First-principles data

* Nb2CoNi3(10-10) surface (P6_3/mmc, #194), 4.1 Å thick: PBEsol+DMFT highest long-lived on-site d-electron moment in the paramagnetic (PM) phase 0.434 μB, largest instantaneous d-shell moment m_inst 1.776 μB, effective mass enhancement 1.497
* VMn2Zn (P4/mmm, #123): PBEsol+DMFT highest long-lived on-site d-electron moment in the paramagnetic (PM) phase 2.238 μB, largest instantaneous d-shell moment m_inst 2.883 μB
* Rb2AgNiF6(1 1 0) surface (Fm-3m, #225), 11.9 Å thick: PBEsol+DMFT highest long-lived on-site d-electron moment in the paramagnetic (PM) phase 1.808 μB, largest instantaneous d-shell moment m_inst 1.877 μB
* TmNi2P2(1 0 0) surface (I4/mmm, #139), 3.8 Å thick: PBEsol+DMFT highest long-lived on-site d-electron moment in the paramagnetic (PM) phase 0.039 μB, largest instantaneous d-shell moment m_inst 0.968 μB, effective mass enhancement 1.121
* MnFePd3Ni3 (Pmmm, #47): PBEsol+DMFT highest long-lived on-site d-electron moment in the paramagnetic (PM) phase 3.918 μB, largest instantaneous d-shell moment m_inst 4.016 μB
* Co2Sb3 (R-3c, #167): PBEsol+DMFT highest long-lived on-site d-electron moment in the paramagnetic (PM) phase 0.149 μB, largest instantaneous d-shell moment m_inst 1.349 μB
* Fe5Co3 (Im-3m): PBEsol+DMFT highest long-lived on-site d-electron moment in the paramagnetic (PM) phase 2.170 μB, largest instantaneous d-shell moment m_inst 2.535 μB
* CrHfCN (P4/mmm, #123), substitutional W impurity at the Hf site, 1/8 substitution: PBEsol+DMFT highest long-lived on-site d-electron moment in the paramagnetic (PM) phase 2.854 μB, largest instantaneous d-shell moment m_inst 3.146 μB
* Mn2Fe4Ga2C (P4/mmm, #123): PBEsol+DMFT highest long-lived on-site d-electron moment in the paramagnetic (PM) phase 2.168 μB, largest instantaneous d-shell moment m_inst 2.778 μB
* La2Ni2Sn (P2/m, #10): PBEsol+DMFT highest long-lived on-site d-electron moment in the paramagnetic (PM) phase 0.052 μB, largest instantaneous d-shell moment m_inst 1.006 μB, effective mass enhancement 1.172
* Ti4C3O (Cmmm, #65): PBEsol+DMFT highest long-lived on-site d-electron moment in the paramagnetic (PM) phase 0.068 μB, largest instantaneous d-shell moment m_inst 1.501 μB
* calcite-type iron borate, neutral B-on-Fe antisite, 40-atom host supercell: PBEsol+DMFT highest long-lived on-site d-electron moment in the paramagnetic (PM) phase 4.728 μB, largest instantaneous d-shell moment m_inst 4.752 μB
* w-indium nitride, substitutional Cr impurity at the In site, 1/24 substitution: PBEsol+DMFT highest long-lived on-site d-electron moment in the paramagnetic (PM) phase 2.042 μB, largest instantaneous d-shell moment m_inst 2.443 μB
* TiMnIr2Co2Al2 (P-4m2, #115), neutral Co-on-Ti antisite, 32-atom host supercell: PBEsol+DMFT highest long-lived on-site d-electron moment in the paramagnetic (PM) phase 3.586 μB, largest instantaneous d-shell moment m_inst 3.746 μB
* FeCo4Ni8 (C2/m, #12): PBEsol+DMFT highest long-lived on-site d-electron moment in the paramagnetic (PM) phase 2.306 μB, largest instantaneous d-shell moment m_inst 2.623 μB
* AlB2-type manganese diboride: PBEsol+DMFT (remark: not the ground state) highest long-lived on-site d-electron moment in the paramagnetic (PM) phase 1.873 μB, largest instantaneous d-shell moment m_inst 2.539 μB